Relaxed structures from a DFT study of atomic F adsorbed on Al/Cu-terminated θ-CuAl2(101)

They can include metastable forms and reference structures, such as a clean host or a free molecule. Learned potentials proposed many of the starting structures, and made any amorphous part.

A slab (Al48Cu24F), relaxed in rev-vdW-DF2 with the first 30 atoms held:
73
Lattice="12.0884 0 0 -3.0221 11.6434 0 0 0 20" pbc="T T F"
Al 3.979 2.763 6
Al 10.023 2.763 6
Al 0.957 6.644 6
Al 7.001 6.644 6
Al -2.065 10.525 6
Al 3.979 10.525 6
Cu 0 1.254 6.348
Cu 6.044 1.254 6.348
Cu 3.022 5.135 6.348
Cu 9.066 5.135 6.348
Cu 0 9.016 6.348
Cu 6.044 9.016 6.348
Al 0.957 3.626 6.696
Al 7.001 3.626 6.696
Al 3.979 7.507 6.696
Al 10.023 7.507 6.696
Al 0.957 11.388 6.696
Al 7.001 11.388 6.696
Al 2.065 1.235 7.896
Al 8.11 1.235 7.896
Al -0.957 5.116 7.896
Al 5.088 5.116 7.896
Al 2.065 8.997 7.896
Al 8.11 8.997 7.896
Cu 3.022 3.607 8.244
Cu 9.066 3.607 8.244
Cu 0 7.488 8.244
Cu 6.044 7.488 8.244
Cu 3.022 11.369 8.244
Cu 9.066 11.369 8.244
Al 5.068 2.078 8.593
Al 11.11 2.079 8.584
Al 2.023 5.957 8.595
Al 8.099 5.955 8.613
Al 5.066 9.844 8.59
Al -0.966 9.857 8.591
Al 0.974 3.552 9.724
Al 3.98 7.442 9.748
Al 10.014 7.489 9.712
Al 7.005 11.334 9.746
Al 7.009 3.561 9.76
Al 0.975 11.33 9.761
Cu 9.049 2.045 10.144
Cu 6.031 5.927 10.149
Cu 3.004 9.8 10.143
Cu 9.048 9.821 10.131
Cu 3.01 2.035 10.152
Cu -0.046 5.943 10.21
Al 0.982 0.481 10.496
Al 6.995 0.498 10.507
Al 4.005 4.357 10.505
Al 10.027 4.389 10.53
Al 0.945 8.26 10.518
Al 6.993 8.282 10.491
Al 11.089 1.951 11.635
Al 2.057 5.878 11.595
Al 5.04 1.993 11.662
Al 8.077 5.914 11.677
Al -1.036 9.732 11.701
Al 5.033 9.765 11.66
Cu 3.051 0.394 12.033
Cu 9.069 0.43 12.027
Cu 0.076 4.217 11.965
Cu 6.076 4.315 12.034
Cu 3.05 8.187 12.027
Cu 9.025 8.232 12.004
Al 7.706 2.522 12.344
Al 4.704 6.415 12.342
Al -1.304 6.631 12.326
Al 1.662 10.261 12.348
Al 7.708 10.319 12.344
Al 1.683 2.454 12.371
F -0.674 6.032 13.781

A slab (Al48Cu24F), relaxed in rev-vdW-DF2 with the first 30 atoms held:
73
Lattice="12.0884 0 0 -3.0221 11.6434 0 0 0 20" pbc="T T F"
Al 3.979 2.763 6
Al 10.023 2.763 6
Al 0.957 6.644 6
Al 7.001 6.644 6
Al -2.065 10.525 6
Al 3.979 10.525 6
Cu 0 1.254 6.348
Cu 6.044 1.254 6.348
Cu 3.022 5.135 6.348
Cu 9.066 5.135 6.348
Cu 0 9.016 6.348
Cu 6.044 9.016 6.348
Al 0.957 3.626 6.696
Al 7.001 3.626 6.696
Al 3.979 7.507 6.696
Al 10.023 7.507 6.696
Al 0.957 11.388 6.696
Al 7.001 11.388 6.696
Al 2.065 1.235 7.896
Al 8.11 1.235 7.896
Al -0.957 5.116 7.896
Al 5.088 5.116 7.896
Al 2.065 8.997 7.896
Al 8.11 8.997 7.896
Cu 3.022 3.607 8.244
Cu 9.066 3.607 8.244
Cu 0 7.488 8.244
Cu 6.044 7.488 8.244
Cu 3.022 11.369 8.244
Cu 9.066 11.369 8.244
Al 5.066 2.081 8.59
Al 11.123 2.095 8.591
Al 2.045 5.959 8.593
Al 8.087 5.96 8.584
Al -1 9.837 8.596
Al 5.078 9.836 8.614
Al 7.005 3.571 9.746
Al 10.041 7.433 9.724
Al 0.958 11.323 9.748
Al 6.992 11.371 9.712
Al 0.974 3.567 9.761
Al 3.987 7.442 9.759
Cu 3.004 2.038 10.143
Cu 9.048 2.058 10.131
Cu 6.027 5.926 10.144
Cu 3.009 9.807 10.149
Cu -0.013 5.916 10.152
Cu 9.02 9.823 10.21
Al 0.945 0.497 10.518
Al 6.992 0.52 10.491
Al 3.973 4.379 10.508
Al 10.048 4.362 10.496
Al 0.983 8.238 10.505
Al 7.005 8.269 10.53
Al 8.067 5.832 11.635
Al -0.966 9.758 11.596
Al 5.033 2.003 11.66
Al 11.052 1.97 11.701
Al 2.017 5.874 11.663
Al 5.053 9.794 11.677
Cu 3.05 0.424 12.027
Cu 9.025 0.469 12.004
Cu 0.029 4.275 12.033
Cu 6.047 4.311 12.027
Cu 9.143 8.096 11.966
Cu 3.053 8.195 12.034
Al 1.662 2.498 12.347
Al 7.708 2.556 12.344
Al 4.684 6.404 12.344
Al 1.681 10.295 12.343
Al 7.757 10.507 12.326
Al -1.339 6.335 12.371
F 8.389 9.905 13.78

A slab (Al48Cu24F), relaxed in rev-vdW-DF2 with the first 30 atoms held:
73
Lattice="12.0884 0 0 -3.0221 11.6434 0 0 0 20" pbc="T T F"
Al 3.979 2.763 6
Al 10.023 2.763 6
Al 0.957 6.644 6
Al 7.001 6.644 6
Al -2.065 10.525 6
Al 3.979 10.525 6
Cu 0 1.254 6.348
Cu 6.044 1.254 6.348
Cu 3.022 5.135 6.348
Cu 9.066 5.135 6.348
Cu 0 9.016 6.348
Cu 6.044 9.016 6.348
Al 0.957 3.626 6.696
Al 7.001 3.626 6.696
Al 3.979 7.507 6.696
Al 10.023 7.507 6.696
Al 0.957 11.388 6.696
Al 7.001 11.388 6.696
Al 2.065 1.235 7.896
Al 8.11 1.235 7.896
Al -0.957 5.116 7.896
Al 5.088 5.116 7.896
Al 2.065 8.997 7.896
Al 8.11 8.997 7.896
Cu 3.022 3.607 8.244
Cu 9.066 3.607 8.244
Cu 0 7.488 8.244
Cu 6.044 7.488 8.244
Cu 3.022 11.369 8.244
Cu 9.066 11.369 8.244
Al 5.069 2.09 8.593
Al 11.101 2.077 8.582
Al 8.079 5.949 8.605
Al 2.042 5.965 8.598
Al -0.968 9.85 8.591
Al 5.073 9.851 8.585
Al 0.968 3.562 9.695
Al 10.003 7.456 9.719
Al 6.997 3.572 9.764
Al 3.982 7.453 9.754
Al 0.968 11.346 9.75
Al 7.011 11.329 9.752
Cu 9.04 2.046 10.141
Cu 3.018 9.819 10.14
Cu 9.061 9.806 10.145
Cu 3.005 2.058 10.156
Cu -0.005 5.944 10.194
Cu 6.006 5.932 10.166
Al 0.975 0.49 10.496
Al 6.999 0.508 10.509
Al 3.882 4.431 10.545
Al 10.003 4.418 10.529
Al 0.991 8.28 10.468
Al 7.04 8.253 10.518
Al 11.068 1.936 11.643
Al 5.04 2.015 11.644
Al 5.073 9.765 11.638
Al 8.108 5.911 11.695
Al -1 9.772 11.67
Cu 0 4.186 11.903
Cu 3.045 0.425 12.028
Cu 9.07 0.431 12.034
Cu 6.041 4.331 12.036
Al 1.862 5.994 11.973
Cu 3.073 8.236 12.022
Cu 9.109 8.2 12.051
Al 7.71 2.552 12.34
Al -0.951 6.909 12.33
Al 1.698 10.322 12.337
Al 7.734 10.313 12.346
Al 1.677 2.508 12.351
Al 4.636 6.41 12.365
F 0.414 6.602 13.451

A slab (Al48Cu24F), relaxed in rev-vdW-DF2 with the first 30 atoms held:
73
Lattice="12.0884 0 0 -3.0221 11.6434 0 0 0 20" pbc="T T F"
Al 3.979 2.763 6
Al 10.023 2.763 6
Al 0.957 6.644 6
Al 7.001 6.644 6
Al -2.065 10.525 6
Al 3.979 10.525 6
Cu 0 1.254 6.348
Cu 6.044 1.254 6.348
Cu 3.022 5.135 6.348
Cu 9.066 5.135 6.348
Cu 0 9.016 6.348
Cu 6.044 9.016 6.348
Al 0.957 3.626 6.696
Al 7.001 3.626 6.696
Al 3.979 7.507 6.696
Al 10.023 7.507 6.696
Al 0.957 11.388 6.696
Al 7.001 11.388 6.696
Al 2.065 1.235 7.896
Al 8.11 1.235 7.896
Al -0.957 5.116 7.896
Al 5.088 5.116 7.896
Al 2.065 8.997 7.896
Al 8.11 8.997 7.896
Cu 3.022 3.607 8.244
Cu 9.066 3.607 8.244
Cu 0 7.488 8.244
Cu 6.044 7.488 8.244
Cu 3.022 11.369 8.244
Cu 9.066 11.369 8.244
Al 5.057 2.069 8.605
Al 11.109 2.084 8.597
Al 2.052 5.971 8.585
Al 8.098 5.968 8.591
Al 5.056 9.839 8.581
Al -0.974 9.853 8.592
Al 6.984 3.574 9.721
Al 10.034 7.464 9.749
Al 7.013 11.323 9.694
Al 0.961 3.572 9.754
Al 3.99 7.447 9.753
Al 0.953 11.335 9.764
Cu -0.003 5.938 10.139
Cu 6.04 5.924 10.146
Cu 2.996 9.809 10.141
Cu 2.982 2.051 10.168
Cu 9.065 2.063 10.195
Cu 9.051 9.82 10.156
Al 6.98 0.538 10.527
Al 0.855 0.55 10.548
Al 4.021 4.371 10.519
Al 10.06 4.397 10.467
Al 0.957 8.27 10.507
Al 7.021 8.251 10.498
Al 2.054 5.885 11.635
Al 5.025 9.698 11.64
Al -1.003 9.777 11.644
Al 5.085 2.029 11.694
Al 8.07 5.886 11.669
Cu 9.061 0.304 11.901
Cu 3.018 0.45 12.037
Al 10.913 2.123 12.002
Cu 0.054 4.358 12.021
Cu 3.027 8.194 12.034
Cu 9.09 8.187 12.028
Cu 6.092 4.319 12.053
Al 8.111 3.008 12.334
Al -1.323 6.442 12.335
Al 4.713 6.431 12.347
Al 1.666 10.315 12.34
Al 7.725 10.277 12.348
Al 1.603 2.522 12.366
F 9.515 2.724 13.438
